* trigonal Ba₆N₃Br₂Cl in P3̄m1: r2SCAN+rVV10 electron eff. mass (ab plane) 0.54 m0, m_e*[001] 0.77 m0
* TlBiZn2Cl8 in R-3: r2SCAN+rVV10 electron eff. mass (ab plane) 1.6 m0, m_e*[001] 0.96 m0
* orthorhombic TlI: r2SCAN+rVV10 m_e*[001] 0.25 m0, electron effective mass m_e* along the a direction 0.27 m0, electron effective mass along the b axis 0.34 m0
* K3La3ZrS8 in R-3m: r2SCAN+rVV10 electron eff. mass (ab plane) 0.65 m0, m_e*[001] 2.0 m0
* wurtzite-stannite Cu2HgGeS4 in Pmn21: DFT (r2SCAN) m_e*[001] 0.11 m0, electron effective mass m_e* along the a direction 0.12 m0, electron effective mass along the b axis 0.13 m0
* C13H7ClN2O2 in P-1: r2SCAN+rVV10 electron effective mass at 13° from the b axis 2.6 m0, electron effective mass m_e* at 12° from a 14 m0
* tetragonal iron titanium molybdenum oxide (FeTiMoO₆) in P4₂nm: r2SCAN+U electron eff. mass (ab plane) 2.0 m0, m_e*[001] 1.7 m0
* Cs2PtBr2F4 in I4/mmm: r2SCAN+rVV10 electron eff. mass (ab plane) 3.7 m0, m_e*[001] 0.15 m0
* orthorhombic scandium protactinium molybdenum oxide (Sc₂PaMoO₈) in Cmmm: DFT (r2SCAN) electron effective mass m_e* along the a direction 6.6 m0, electron effective mass along the b axis 8.3 m0, m_e*[001] 11 m0
* rhombohedral RbSr₂AtO₆ in R3̄: DFT (r2SCAN) electron eff. mass (ab plane) 0.86 m0, m_e*[001] 0.76 m0
* triclinic C₄H₁₂F₂Ga₂N₂O₈P₂ in P1̄: r2SCAN+rVV10 electron effective mass m_e* at 14° to [11̄0] 0.57 m0, m_e* (27° from a*) 0.65 m0, electron effective mass m_e* at 11° from c 1.1 m0
* triclinic NaBi₃O₂(AsO₄)₂ in P1: DFT (r2SCAN) electron effective mass m_e* at 24° to [11̄1̄] 0.34 m0, electron effective mass m_e* at 22° from a 0.68 m0, electron effective mass m_e* at 18° to [011̄] 1.6 m0